First-principles data

PBEsol gives Pt$_{7}$PdSe$_{8}$ (space group Pm) a mean interatomic distance between palladium and its 4 nearest neighbouring atoms of 2.452 Å and a mean interatomic distance between platinum and its 4 nearest neighbouring atoms of 2.439 Å.